Calculated properties

Compound	Space group	System	Method	Remark	Highest Γ-point phonon frequency [cm-1]
Sc3Se2S2	C2/m	+3% biaxial strain in the (001) plane, other dimensions held	HSE06	without LO-TO splitting	295
trigonal CdZn₅Se₆	P3m1	-	r2SCAN	without LO-TO splitting	242
tetragonal In₄GeP₂S	I4̄2m	-	PET-MAD-S 1.6 (machine-learned potential)	without LO-TO splitting	308
monoclinic Cu₂HgSnSe₃Te	Cm	-	r2SCAN	without LO-TO splitting	221